Computed values

Formula  System  Theory  Remark  Bulk-referenced out-of-plane strain between cation planes 1 and 2 (labeled from the surface, two-face average) [%]  Bulk-referenced out-of-plane strain between cation planes 2 and 3 (labeled from the surface, two-face average) [%]  Bulk-referenced out-of-plane strain between cation planes 3 and 4 (labeled from the surface, two-face average) [%]  Bulk-referenced out-of-plane strain between cation planes 4 and 5 (labeled from the surface, two-face average) [%]
a free-standing (112) film of 8 cation layers cut from tetragonal (P42/nmc) Hf0.5Zr0.5O2  indexed on a 3.6 × 3.6 × 5.2 Å cell, Hf and Zr in alternate planes, at +3% biaxial strain, bare  r2SCAN+rVV10  this method missed its lab check; it may have no barrier to the lower form; only metastable  -9.0  2.3  -2.8  2.9
vacuum-separated HfO₂ (110) slab containing 8 cation planes and constructed from the non-centrosymmetric orthorhombic structure (space group Pca2_1)  polar c axis, coverage of 1 HF per 36 Å² on each face  r2SCAN+rVV10  not checked against measurements  -7.8  3.4  -1.9  1.1